Calculated properties

When sodium sulphide [P6_3/mmc] is calculated with WC, the mean electron mass is 0.23 electron masses.